The reaction C2H3O2* → C2H3O* + O* at a full inhibitor layer of acetic acid (bound by AcOH → C2H3O2* + ½ H2; 7.6 per nm²) on bare (0001) face of ruthenium (1.57 nm² supercell) was studied in transition-state theory on r2SCAN+rVV10 (remark: this method missed its lab check on layers' densities and losses; faster ways of decomposing weren't searched; other bonds change too; the product can fall back, so it assumes a further step that takes 1 s; the products may lie far above their lowest places), where its log10(r_net / s⁻¹) per site at 150 °C, competing reactions neglected equals -24.7, its log10(r_net / s⁻¹) per site at 250 °C, competing reactions neglected equals -20.0, its log10(r_net / s⁻¹) per site at 350 °C, competing reactions neglected equals -16.8 and its log10(r_net / s⁻¹) per site at 450 °C, competing reactions neglected equals -14.4.

Within LAK on r2SCAN geometries, an O atom (bonded to 3 In and 1 Zn; 3.22 Å from the defect) at an O vacancy (charge 0; the missing O was bonded to 1 In, 1 Ga and 2 Zn; nearest metals Ga at 1.5 Å, Zn at 1.8 Å, In at 2.3 Å, Zn at 2.6 Å and Ga at 3.4 Å) in amorphous InGaZnO4 generated with a cooling rate of 270 K/ps (remark: such values missed their lab check; a learned potential made the glass; the structure isn't a minimum in HSE06; includes a lasting rearrangement of the glass) is found to have a C_Q(¹⁷O) of 2.85 MHz.

Within HSE06 on r2SCAN geometries, the recoil ejection of O from the surface of fluorinated monoclinic ZrO2(001), with 7.5 bridging F per nm² (PKA: O with 2 O–Zr bonds to the surface, depth from topmost atom: 0.22 Å, direction: outward normal, cell: 1.07 nm², temperature: 0 K) (remark: not checked against measurements) is found to have an energy cost of removing a neutral oxygen atom with all atomic positions fixed of 9.09 eV.

N at an interstitial site in CuAu-I Ga0.5Al0.5As (ordered alloy) was studied in DFT-HSE06 (remark: a lower state may be missing; this method missed its lab check on levels), where its zero-phonon line (ZPL) for hole capture at q = -1 equals 0.96 eV, its Franck-Condon shift d_FC for capture of a hole by a center of charge -1 equals 0.49 eV, its average vibrational quantum for hole capture by a center of charge -1 equals 36 meV, its lower bound on the HR factor for hole capture at charge -1 equals 13.6, its classical hole capture barrier (q = -1) equals 0.11 eV and its emission peak energy for radiative hole capture in charge state -1 equals 0.47 eV.

Within DFT-r2SCAN, B at an interstitial site in alpha-quartz SiO2 (charge -1, C1 symmetry, local vibrational mode: the highest of 2, mainly a stretch of O-B) (remark: its lab check passed, but had no case like this) is found to have a change in harmonic wavenumber when the defect's boron-11 atom is replaced by boron-10 of 38.9 1/cm and a harmonic isotopic shift on replacing ¹⁶O with ¹⁸O at a site 1.31 Å from the defect's B of -34.2 1/cm.

the electron-attachment-induced cleavage of vapor-phase TiH2F into neutral TiHF and the atomic hydrogen anion was studied in CCSD(T)//ωB97X-D3(BJ) (remark: not checked against measurements), where its thermochemical threshold at 0 K equals 2.07 eV.

gaseous InCl2(NH2) (name: amidodichloroindium) was studied in r2SCAN-D4//ωB97X-D3(BJ) (remark: not checked against measurements), where its vertical IE equals 9.86 eV, its IE_ad equals 9.21 eV, its vertical EA equals 0.61 eV, its AEA equals 1.88 eV and its VDE (anion) equals 3.01 eV.

atomic Cl adsorbed on Al-terminated θ-CuAl2(001) precovered with 3.4 CH3CH(CH2)CH3 per nm² (surface cell area 1.46 nm²) was studied in rev-vdW-DF2 (remark: this method missed its lab check on clean surfaces; the surface itself rearranges), where its ΔE_ads (negative for stable adsorption) equals -3.89 eV and its ΔΔE_ads vs. clean surface (positive = weaker binding) equals 0.01 eV.

MoCl5 adsorbed on a full inhibitor layer of acetylacetone (enol) (bound by Hacac + NH2* → C5H7O2* + NH3; 3.4 per nm²), less one molecule per cell, on amorphous Si3N4 with 4.3×10¹⁴ cm⁻² NH2 and 4.3×10¹⁴ cm⁻² NH (1.16 nm² supercell) was studied in r2SCAN+rVV10 (remark: not checked against measurements; one patch of a glass that a learned potential made; the slab has a lower form), where its ΔE_ads for the molecularly adsorbed state (negative = stable) equals -1.51 eV.

The bound O–vacancy pair, with the vacancy on the C site, in TaC [Fm-3m, cubic] (C vacancy creation plus O insertion beside 6 Ta, chemical potentials set by O2 gas and pure carbon) was studied in RPBE on rescaled r2SCAN geometries (remark: not checked against measurements), where its solution energy without ZPE correction equals -1.82 eV and its dissolution energy with r2SCAN zero-point correction equals -1.81 eV.

SiFN(CH3)2 on the Si-terminated PtSi(011) surface (axes b < a < c) was studied in rev-vdW-DF2, where its net charge of the adsorbed species by Bader analysis equals 0.46 e, its ΔΦ upon adsorption (1 adsorbate per 1.58 nm²) equals -0.62 eV and its upper end of the adsorbate's harmonic vibrational spectrum equals 3035 1/cm.

An O atom (bonded to 2 In and 2 Zn; 3.07 Å from the defect) at an O vacancy holding two H (charge 0; as two H on metals; the missing O was bonded to 1 In, 1 Ga and 2 Zn; nearest metals Zn at 1.9 Å, Ga at 1.9 Å, Zn at 2.2 Å, In at 2.8 Å and Ga at 3.4 Å) in amorphous In-Ga-Zn-O (In:Ga:Zn = 3:1:2) was studied in HSE06 on r2SCAN geometries (remark: such values missed their lab check; a learned potential made the glass), where its C_Q(¹⁷O) equals -1.69 MHz.